First-principles data

| Compound | Space group | System | Functional | Remark | Result |
|---|---|---|---|---|---|
| tetragonal BaLiTeF | No. 129 | - | PBE0@PBE | - | calculated minimum direct energy gap 4.057 eV |
| tetragonal HfV2H4 | No. 88 | ε_biax = -0.5% in the (001) plane | PET-OMat-S (machine-learned potential) | - | volume per atom 8.1 Å³/atom |
| orthorhombic Pd2Au | No. 71 | +4.5% shear deformation between [100] and [010] | PET-MAD-S 1.6 (machine-learned potential) | without LO-TO splitting | highest phonon wavenumber at q = 0 (without LO–TO splitting) 176 cm-1 |
| tetragonal Pt2NiCu9 | No. 123 | ε_biax = -2% in the (110) plane | SevenNet-0 (machine-learned potential) | - | volume per atom 12.2 Å³/atom |